DFT results

formula & space group & case & theory & remark & result \\
\hline
CdTe & - & Sb migration by the interstitial mechanism, zinc-blende, charge +3 & RPA+ on HSE06's orbitals & this method missed its lab check & migration energy barrier for 3D percolation 0.55 eV \\
α-diplatinum silicide & - & interstitial Pt diffusion, path: the easiest & r2SCAN on a learned potential's paths & - & E$_{mig}$ 1.03 eV \\
SnO$_2$ (tin dioxide) & P4$_2$/mnm, no. 136 & interstitial Fe diffusion, rutile, q=+2, unpaired electrons: 4 & r2SCAN meta-GGA & In r2SCAN, at the highest saddle, a mostly filled level lies 0.29 eV above the host's conduction edge, so with that method's gap the defect may not hold this charge there & E$_m$ along [0 0 1] 0.52 eV; upper limit on E$_{mig}$ for 3D diffusion 1.28 eV \\
GaP (gallium phosphide) & F$\bar{4}$3m, no. 216 & interstitial As diffusion, zinc-blende, q=+1 & HSE06 hybrid DFT & - & migration energy (E$_m$) for three-dimensional transport 0.89 eV \\
Mn2Sc2O7 & Fd-3m & Sc migration by the vacancy mechanism, charge: 3, path: the easiest & HSE06 on a learned potential's paths & - & E$_{mig}$ 1.96 eV \\
ZrSiO$_4$ (zirconium silicate) & - & interstitial H diffusion, zircon-type, q=+1 & CCSD(T) embedded in RPA+ & this method missed its lab check & E$_m$ along [0 0 1] 0.45 eV \\
ordered In$_{0.5}$Ga$_{0.5}$As & P$\bar{4}$m2, no. 115 & interstitial Ni diffusion, ordered zinc-blende, q=+1, unpaired electrons: 1 & r2SCAN meta-GGA & The search reached its limit of time before it had tried every likely hop, so a lower path is likelier than usual & migration energy barrier E$_m$ parallel to the (0 0 1) plane 0.41 eV; upper limit on E$_{mig}$ for 3D diffusion 0.52 eV \\
BN (boron nitride) & F$\bar{4}$3m, no. 216 & interstitial Si diffusion, zinc-blende, q=+2 & r2SCAN meta-GGA & - & migration energy (E$_m$) for three-dimensional transport 4.56 eV \\
BeO (beryllium oxide) & - & interstitial Fe diffusion, wurtzite, q=0, unpaired electrons: 2 & RPA+ on r2SCAN's orbitals & this method missed its lab check & energy barrier for diffusion within the (0 0 1) plane 0.54 eV \\
SiO2 & P3221 & Pt migration by the interstitial mechanism, α-quartz, charge +2 & HSE06 hybrid DFT & - & E$_m$ along [0 0 1] 0.72 eV \\
ZnO (zinc oxide) & P6$_3$mc, no. 186 & interstitial Pd diffusion, wurtzite, q=0 & HSE06 hybrid DFT & - & migration energy (E$_m$) for three-dimensional transport 0.86 eV \\
Rh & Fm-3m & Ru migration by the vacancy mechanism, fcc, on Rh's site, paired with a vacancy of Rh & r2SCAN meta-GGA & - & migration energy (E$_m$) for three-dimensional transport 2.24 eV; highest saddle-point energy for solute jumps 2.24 eV; Arrhenius activation energy for diffusion 4.05 eV; vacancy formation energy E$_f$ 1.81 eV; E$_{bind}$ of the vacancy-impurity complex (attractive if > 0) 0.00 eV \\
GaAs (gallium arsenide) & - & interstitial Cl diffusion, zinc-blende, q=+1 & RPA+ on HSE06's orbitals & not checked against measurements & migration energy barrier for 3D percolation 1.17 eV \\
Al$_2$O$_3$ (alumina) & C2/m, no. 12 & interstitial Sb diffusion, θ-phase, q=-1 & HSE06 hybrid DFT & - & E$_m$ along [0 1 0] 0.32 eV \\
GaAl7N8 & Cm & Al migration by the vacancy mechanism, charge: 3, path: the easiest & HSE06 on a learned potential's paths & - & E$_{mig}$ 2.13 eV \\
galena (lead sulfide) & Fm$\bar{3}$m, no. 225 & Pb vacancy migration, ion charge: 2, path: the easiest & r2SCAN+rVV10 on a learned potential's paths & - & E$_{mig}$ 1.80 eV \\
BiSbTe$_3$ & P2/m, no. 10 & Te vacancy migration, ion charge: -2, path: the easiest & r2SCAN+rVV10 on a learned potential's paths & - & E$_{mig}$ 1.16 eV \\
ZnS & - & Sb migration by the interstitial mechanism, zinc-blende, charge +1 & RPA+ on HSE06's orbitals & this method missed its lab check & migration energy barrier for 3D percolation 0.83 eV \\
SrTiO$_3$ (strontium titanate) & - & interstitial Ru diffusion, tetragonal, q=+4, unpaired electrons: 2 & RPA+ on r2SCAN's orbitals & The search reached its limit of time before it had tried every likely hop, so a lower path is likelier than usual; The test that the top is a first-order saddle didn't settle; this method missed its lab check & migration energy barrier for 3D percolation 0.52 eV \\
LiTaO$_3$ (lithium tantalate) & - & interstitial Cl diffusion, rhombohedral, q=+1 & CCSD(T) embedded in RPA+ & this method missed its lab check & migration energy barrier for 3D percolation 0.98 eV \\
AlN (aluminum nitride) & - & interstitial Ga diffusion, wurtzite, q=+1 & r2SCAN meta-GGA & this method missed its lab check & energy barrier for diffusion within the (0 0 1) plane 0.33 eV \\
BaTbAgTe$_3$ & Cmcm, no. 63 & Ag vacancy migration, ion charge: 1, path: the easiest & r2SCAN+rVV10 on a learned potential's paths & - & E$_{mig}$ 1.35 eV \\
Cu$_2$O (cuprous oxide) & Pn$\bar{3}$m, no. 224 & interstitial H diffusion, cuprite, q=-1 & r2SCAN meta-GGA & The lowest form's or the saddle's largest moves, in the smaller cell and then in HSE06, add up to over 0.8 Å, so HSE06's value is less sure & migration energy (E$_m$) for three-dimensional transport 0.22 eV \\
ThO$_2$ (thorium dioxide) & - & O vacancy migration, fluorite-type, q=+2 & HSE06 hybrid DFT & not checked against measurements & migration barrier for the shortest hop (2.80 Å) 0.61 eV \\